DFT results

crystal & space group & case & method & remark & result \\
\hline
cubic F3 Hg1 K1 & #221 & - & HSE12s & - & Poisson's ratio (Voigt–Reuss–Hill average) 0.383; aggregate compressional wave velocity V$_{P}$ 3.862 km/s; aggregate shear-wave velocity V$_{S}$ 1.681 km/s; elastic Debye temperature θ$_{D}$ 214.0 K \\
PbCuF4 & C2/m & - & SevenNet-0 (machine-learned potential) & without LO-TO splitting & maximum zone-center phonon frequency (no LO-TO splitting) 406 1/cm \\
orthorhombic Mg1 Pb1 Se2 Sn3 Te3 & #38 & - & HSE06 & - & calculated E$_{gap}$ 0.59 eV \\
rhombohedral Cl6 In1 Na2 Sc1 & #146 & +2.25% strain along the [1$\bar{1}$00] axis, no transverse cell relaxation & PBEsol & - & mean nearest-neighbour distance 2.607 Å; shortest Na–neighbor distance in the first coordination shell 2.728 Å; largest Na–ligand distance in the first coordination shell 3.030 Å \\
monoclinic Cr3 Ni1 P4 & #8 & - & PET-OMat-S (machine-learned potential) & - & bulk elastic modulus 141 GPa \\
rhombohedral Be3 Cd1 Hg3 S7 & #160 & +1% strain along the [0001] axis, no transverse cell relaxation & HSE06 & - & calculated lowest direct bandgap 1.128 eV \\
rhombohedral Ba6 Ni5 O15 & #155 & external pressure of 3 GPa & r2SCAN & - & largest atomic spin magnetic moment 1.614 μB \\
Hf3TiC2Se2 & P-3m1 & - & r2SCAN & - & density of states within about 0.4 eV of the Fermi energy 0.225 states/eV per atom \\
monoclinic Al1 Ga7 N8 & #8 & - & r2SCAN & - & V/N 11.3 Å^3/atom \\
trigonal Hf1 Sn1 Te4 & #164 & - & LDA & - & density of states within about 0.4 eV of the Fermi energy 0.393 states/eV per atom \\
tetragonal Co1 Ni1 Pt4 & #129 & - & PET-OMat-S (machine-learned potential) & - & V/N 14.1 Å^3/atom \\
monoclinic Ga4 Se3 Te1 & #8 & - & GLLB-SC & - & hole eff. mass (directional harmonic avg.) 0.393 m_e \\